Al(CH₃)Cl* → Al(CH₃)* + Cl* on Al/Cu-terminated θ-CuAl₂(101); rev-vdW-DF2; length of the breaking Al-Cl bond in the transition state 2.75 angstrom; TS imaginary mode frequency with a frozen slab (absolute value) 43 cm⁻¹; Bader charge on the adsorbate in the transition state (net) -0.18 e; ZPE(TS) − ZPE(reactant state) -0.01 eV
the reaction Al(CH3)2Cl* → Al(CH3)2* + Cl* on Al-terminated RuAl(100) precovered with 2.5 Me-amd per nm², 1.61 nm² cell, Me-amd: N,N'-dimethylacetamidinate; rev-vdW-DF2 (remark: the saddle has no imaginary mode on a rigid slab; the layer rearranges into a higher form than its reference, and a lower one may exist); length of the breaking Al-Cl bond in the transition state 3.59 angstrom; Bader charge on the adsorbate in the transition state (net) -0.50 e; ZPE(TS) − ZPE(reactant state) -0.02 eV
the reaction AlClI3* → AlI3* + Cl* on Al-terminated NiAl(100); rev-vdW-DF2; length of the breaking Al-Cl bond in the transition state 3.58 angstrom; TS imaginary mode frequency with a frozen slab (absolute value) 39 cm⁻¹; Bader charge on the adsorbate in the transition state (net) -2.42 e; ZPE(TS) − ZPE(reactant state) -0.01 eV